- Au2InAlS2Se2 (C2), -1% biaxial strain in the (010) plane: GGA-PBEsol (remark: without LO-TO splitting) highest Γ-point phonon frequency 454 1/cm
- KSeO2H (P2_1/m, No. 11), with the lattice vectors of KSeO2F: r²SCAN (remark: without LO-TO splitting) highest Γ-point phonon frequency 1953 1/cm